wurtzite ZnO in P63mc, silicon on the oxygen site (Si_O) | HSE06 | closest silicon–oxygen distance, charge state +6: 1.63 Å | off-center displacement of Si (charge state +6): 2.67 Å | off-center displacement of Si (charge state +4): 2.75 Å | off-center displacement of Si (charge state +2): 2.96 Å